r²SCAN gives TaFe5 (Cmmm) a colour CIELAB (L*) of 80, a colour CIELAB (a*) of 1, a colour CIELAB (b*) of 1 and a colour CIELAB (C*) of 2.
r²SCAN gives Ca3Mg2Ga4 (C2/m) a colour CIELAB (L*) of 81, a colour CIELAB (a*) of -2, a colour CIELAB (b*) of 2 and a colour CIELAB (C*) of 2.
r²SCAN gives orthorhombic Ag3Zn2Al (Cmmm) a colour CIELAB (L*) of 84, a colour CIELAB (a*) of -1, a colour CIELAB (b*) of -1 and a colour CIELAB (C*) of 2.
r²SCAN predicts that hexagonal Y3CuGa3Sn2 (P-62m) has a colour CIELAB (L*) of 80, a colour CIELAB (a*) of -3, a colour CIELAB (b*) of 0.00 and a colour CIELAB (C*) of 3.